Simulation summary

PET-OMat-S (machine-learned potential) gives Hf2Ta3WSn2 (Pm) an energy of mixing from HfW2Sn and HfTa2Sn in the P21/m structure of -27.68 meV/atom.